Calculated properties

Y$_4$Au$_3$Sb (yttrium gold antimonide) [No. 139]
functional: PBEsol
remark: without LO-TO splitting
highest Γ-point phonon frequency: 173 cm⁻¹

Rb2CaMn2Te4 [C2/m]
functional: PET-OMat-S (machine-learned potential)
remark: without LO-TO splitting
highest Γ-point phonon frequency: 210 cm⁻¹